{"formula": "Ag3Cu2", "sg": "I4/mmm", "case": "(110) surface, 5.9 Å film", "xc": "DFT-r2SCAN", "electron work function [eV]": 4.35}
{"formula": "monoclinic Al1 Sc2 Si2", "sg": "#12", "xc": "MS-B86bl", "electronic DOS in a window of about ±0.4 eV centered on the Fermi energy [states/eV per atom]": 0.439}